r2SCAN+D3(BJ)-ATM run on CsICl₆ [No. 166] finished: wavenumber of the lowest-lying optical phonon at the Brillouin zone centre (negative if imaginary) = -32.13 cm^-1, ε∞ (isotropic average) = 3.732, mean long-wavelength refractive index = 1.932, birefringence Δn (ne − no) = 0.121
DFT-PBEsol run on MgZnP [C2/m] finished: wavenumber of the lowest-lying optical phonon at the Brillouin zone centre (negative if imaginary) = 83.73 cm^-1
DFT-r2SCAN run on InGa₃N₃As [No. 8], +3% biaxial (010) strain at constant perpendicular cell length finished: wavenumber of the lowest-lying optical phonon at the Brillouin zone centre (negative if imaginary) = 79.63 cm^-1
DFT-PBEsol run on YZrPd₂Sb₂ (yttrium zirconium palladium antimonide) [No. 164] finished: wavenumber of the lowest-lying optical phonon at the Brillouin zone centre (negative if imaginary) = -39.49 cm^-1
DFT-r2SCAN run on Y-Co-Ga compound Y₃Co₂Ga [No. 123], (001) biaxial strain, ε = -0.75% finished: wavenumber of the lowest-lying optical phonon at the Brillouin zone centre (negative if imaginary) = 78.06 cm^-1
r2SCAN+D3(BJ) run on LiIrTe₂ (lithium iridium telluride) [No. 166] finished: wavenumber of the lowest-lying optical phonon at the Brillouin zone centre (negative if imaginary) = 106.0 cm^-1
DFT-r2SCAN run on ZnHg3Te4 [Amm2] finished: wavenumber of the lowest-lying optical phonon at the Brillouin zone centre (negative if imaginary) = 13.91 cm^-1
MACE-MPA-0 (machine-learned potential) run on ordered Cd₀.₂Hg₀.₄Zn₀.₄S [No. 119] finished: wavenumber of the lowest-lying optical phonon at the Brillouin zone centre (negative if imaginary) = 26.55 cm^-1
DFT-r2SCAN run on CaPdAs₂O₆ [No. 146] finished: wavenumber of the lowest-lying optical phonon at the Brillouin zone centre (negative if imaginary) = 57.52 cm^-1, ε∞ (isotropic average) = 4.721, mean long-wavelength refractive index = 2.173
DFT-HSE06 run on Nb3Au [Pm-3n], -0.5% biaxial strain in the (110) plane finished: wavenumber of the lowest-lying optical phonon at the Brillouin zone centre (negative if imaginary) = 68.12 cm^-1
DFT-PBEsol run on CuGaC₄N₄ [No. 215] finished: wavenumber of the lowest-lying optical phonon at the Brillouin zone centre (negative if imaginary) = 71.03 cm^-1, ε∞ (isotropic average) = 2.904, mean long-wavelength refractive index = 1.704, birefringence Δn (ne − no) = 0.000
MACE-MPA-0 (machine-learned potential) run on YCoAl2 [Cmcm] finished: wavenumber of the lowest-lying optical phonon at the Brillouin zone centre (negative if imaginary) = 107.2 cm^-1
PET-MAD-S 1.6+D3(BJ) (machine-learned potential) run on PF₅ (phosphorus(V) fluoride) [No. 194], pressure: 0.5 GPa finished: wavenumber of the lowest-lying optical phonon at the Brillouin zone centre (negative if imaginary) = 55.77 cm^-1
r2SCAN+D3(BJ)-ATM run on YAgSSe [No. 35], [010] axis strained uniaxially by +0.75% finished: wavenumber of the lowest-lying optical phonon at the Brillouin zone centre (negative if imaginary) = 33.55 cm^-1
DFT-r2SCAN run on RbKMgH4 [I4mm], at 5 GPa finished: wavenumber of the lowest-lying optical phonon at the Brillouin zone centre (negative if imaginary) = 108.1 cm^-1, ε∞ (isotropic average) = 3.136, mean long-wavelength refractive index = 1.771, birefringence Δn (ne − no) = -0.024
DFT-HSE06 run on LaLuZrGa2 [I-4m2] finished: wavenumber of the lowest-lying optical phonon at the Brillouin zone centre (negative if imaginary) = 86.32 cm^-1
DFT-PBEsol run on K₃VO₄ (tripotassium vanadate) [No. 121], (001) biaxial strain, ε = -1% finished: wavenumber of the lowest-lying optical phonon at the Brillouin zone centre (negative if imaginary) = 66.02 cm^-1, ε∞ (isotropic average) = 2.624, mean long-wavelength refractive index = 1.620, birefringence Δn (ne − no) = 0.004
PET-OMat-S (machine-learned potential) run on tetragonal yttrium disilicide, (110) biaxial strain, ε = +1.5% finished: wavenumber of the lowest-lying optical phonon at the Brillouin zone centre (negative if imaginary) = 89.43 cm^-1
DFT-r2SCAN run on Mg2Sc2Ni [I4/mmm] finished: wavenumber of the lowest-lying optical phonon at the Brillouin zone centre (negative if imaginary) = 119.1 cm^-1
DFT-r2SCAN run on BeTe [F-43m], -1.5% uniaxial strain along [110] finished: wavenumber of the lowest-lying optical phonon at the Brillouin zone centre (negative if imaginary) = 457.0 cm^-1, lattice thermal conductivity (κxx + κyy + κzz)/3 at 300 K = 81.51 W/(m·K), mean κ_lat of the monoisotopic crystal at T = 300 K = 166.9 W/(m·K)
DFT-HSE06 run on Mo-Pt compound MoPt₄ [No. 87], (001) biaxial strain, ε = +0.5% finished: wavenumber of the lowest-lying optical phonon at the Brillouin zone centre (negative if imaginary) = 112.9 cm^-1
DFT-PBEsol run on Y-Co-Ni-Pd compound Y₆Co₄NiPd [No. 139], [100] axis strained uniaxially by +1.2% finished: wavenumber of the lowest-lying optical phonon at the Brillouin zone centre (negative if imaginary) = 63.20 cm^-1
PET-OMat-S (machine-learned potential) run on ordered Zr₂In₀.₅Al₀.₅ [No. 187] finished: wavenumber of the lowest-lying optical phonon at the Brillouin zone centre (negative if imaginary) = 74.91 cm^-1
DFT-HSE06 run on SnCGeSi5 [Pmm2], +6.75% shear strain between [001] and [010] finished: wavenumber of the lowest-lying optical phonon at the Brillouin zone centre (negative if imaginary) = 72.88 cm^-1